Q: What does optB88-vdW//rev-vdW-DF2 give for CH3NCH2 adsorbed on tetragonal MoSi2(110) with mixed Mo/Si termination (remark: the same calculation in rev-vdW-DF2 missed its lab check on binding energies)?
A: The G_ads (harmonic), 10 Pa, 200 °C is -0.70 eV, the G_ads (harmonic), 10 Pa, 300 °C is -0.41 eV and the G_ads (harmonic), 10 Pa, 400 °C is -0.13 eV.

Q: What does ωB97M-V without VV10//ωB97X-D3(BJ) give for gaseous PtBr4 (name: platinum tetrabromide) (remark: not checked against measurements; a ground state's spin is unsure)?
A: The mean electronic polarisability at zero frequency is 40.0 Å^3.